DFT results

ScRuGa(110) surface (space group Imma), RuGa termination above Sc and, on the other side, Sc termination above RuGa; r²SCAN; mean surface energy: 1.73 J/m²; mean tensile surface stress averaged over directions: 1.7 N/m
CuInSeS(101) surface (space group I2$_{1}$2$_{1}$2$_{1}$), Cu termination above Se and, on the other side, S termination above In; r²SCAN; mean surface energy: 0.47 J/m²; mean tensile surface stress averaged over directions: 0.1 N/m
Ca$_{4}$Ni$_{4}$Ge$_{3}$(001) surface (space group Cmcm), Ca termination above Ni and, on the other side, CaGe termination above Ca; r²SCAN; mean surface energy: 1.01 J/m²; mean tensile surface stress averaged over directions: 1.2 N/m
Y$_{3}$Cu$_{4}$Si$_{4}$(001) surface (space group Immm), half a layer of Y termination above 2 Cu and, on the other side, half a layer of Y termination above YSi$_{2}$; r²SCAN; mean surface energy: 1.62 J/m²; mean tensile surface stress averaged over directions: 1.0 N/m